Simulation summary

When a Cd substitutional on Ag (CdAg) in Bi6AgPt (#148) (site fraction 1/4) is calculated with DFT (PBEsol) (remark: doubtful), the density of electronic states g(E) within roughly 0.4 eV on either side of the Fermi level is 0.472 states/eV per atom. When In2GeSTe2 (I4mm) is calculated with DFT (PBEsol), the density of electronic states g(E) within roughly 0.4 eV on either side of the Fermi level is 0.401 states/eV per atom. We ran r²SCAN+rVV10 on a neutral vacant Sb site (VSb) in Cu3SbSe4 (#215) (32 atoms per supercell) and found that its density of electronic states g(E) within roughly 0.4 eV on either side of the Fermi level is 0.586 states/eV per atom. We ran DFT (r2SCAN) on SnHgCu2Se2Te2 (#5) and found that its density of electronic states g(E) within roughly 0.4 eV on either side of the Fermi level is 0.114 states/eV per atom. When a neutral interstitial H atom (H_i) in Ru5V4Zr (#123) (40 atoms per supercell) is calculated with HISS, the density of electronic states g(E) within roughly 0.4 eV on either side of the Fermi level is 0.652 states/eV per atom. We ran DFT-LDA on a neutral Pd antisite on the Cu site (PdCu) in CuPdHf4 (#123) (54 atoms per supercell) and found that its density of electronic states g(E) within roughly 0.4 eV on either side of the Fermi level is 0.655 states/eV per atom. We ran DFT (PBEsol) on a Cd substitutional on Mg (CdMg) in Zr2MgN3 (#62) (site fraction 1/8) and found that its density of electronic states g(E) within roughly 0.4 eV on either side of the Fermi level is 0.168 states/eV per atom. When a neutral vacant Si site (VSi) in Al3RhMg3Si2 (#157) (54 atoms per supercell) is calculated with hybrid DFT (HSE06) (remark: doubtful), the density of electronic states g(E) within roughly 0.4 eV on either side of the Fermi level is 0.257 states/eV per atom.